Computed values

Calculations on Y4OSe3 [I4/mmm, tetragonal] with r2SCAN yield a calculated E_g of 0.00 eV.
Calculations on a (100)-oriented AlBa2Ge2 surface [Immm, orthorhombic] with r2SCAN yield a work function Φ of 1.60 eV.
Calculations on Sn6Y3N11 [P4bm, tetragonal] with HSE06 yield a calculated direct band gap of 2.06 eV.
With r2SCAN+rVV10, we obtain for a (130)-oriented IrRu2 surface [Cmcm, orthorhombic] a surface energy σ of 3.58 J/m^2.
Calculations on the (101) surface of BaCaO2 [Pnma] with r2SCAN yield a surface energy σ of 0.82 J/m^2.
Calculations on Ag2Tl2GeTe4 [Fmm2, orthorhombic] with r2SCAN+rVV10 yield a mass density of 7.50 g cm⁻³, an energy relative to the most stable decomposition products of 0 meV atom⁻¹ and a cohesive energy of 2.97 eV/atom.
Calculations on SnK2P2 [Ibam, orthorhombic] (gap: HSE06, wavelength: 589, thickness: 500) with an independent-particle absorption spectrum (r2SCAN+rVV10, shifted to HSE06's gap) yield a calculated absorption onset offset E_onset − E_g of 0.33 eV, a refractive index n (λ = 589 nm) of 2.66 and a birefringence Δn at 589 nm of 0.369.
Calculations on a (10-17)-oriented ZrSc4N4 surface [R-3m, rhombohedral] with r2SCAN yield a work function Φ of 2.64 eV.
With r2SCAN+rVV10, we obtain for Pd3Ta2Se8 [Pbam, orthorhombic] a bulk modulus B_0 of 35 GPa.
Calculations on VFeAs2 [Pbcn] (no spin) with r2SCAN yield a mass density of 7.52 g cm⁻³, a cohesive energy of 3.99 eV/atom and an electronic density of states at the Fermi level N(E_F) of 1.088 per eV per atom.
With r2SCAN, we obtain for Al6Ni5 [Immm, orthorhombic] a charge-current spin polarization P_j (majority spin positive) of 0.00 %, a ħω_p (minimum over directions) of 4.36 eV, a maximum directional plasma frequency ω_p,max of 5.55 eV, a resistivity × mean free path (ρλ) of 11.4 10⁻¹⁶ Ω m², a best-axis resistivity scaling figure of merit ρ_0 × λ of 9.6 10⁻¹⁶ Ω m² and a ρλ along the worst axis of 14.2 10⁻¹⁶ Ω m².
Calculations on TaTi3C4 [Pm-3m, cubic] with r2SCAN yield a volume of 10.4 Å3/atom.
Calculations on a dilute Zn solute in AlB2-type NbB2 [P6/mmm] with PBEsol yield an enthalpy of solution of Zn substituting for Nb of 1.38 eV, a Nb-site substitutional solution enthalpy of Zn at solute saturation of 1.38 eV and a misfit volume of substitutional zinc on the niobium sublattice of -0.8 Å3.
With r2SCAN, we obtain for a (112)-oriented VHfAs surface [I4/mmm, tetragonal] a r2SCAN-calculated energy of nondissociative adsorption of CH4 of -0.20 eV.
Calculations on a Ni_i center in zinc silicate-IV with the study of a defect (r2SCAN, against HSE06's band edges) yield a defect formation energy for a midgap Fermi level, minimized over the allowed atomic chemical potentials of 1.27 eV and a nickel interstitial defect formation energy relative to the pure element, with the Fermi level at midgap of 1.27 eV.
With r2SCAN+rVV10, we obtain for SnPd2Li4 [R-3m, rhombohedral] a net spin moment of 0.00 μ_B/atom.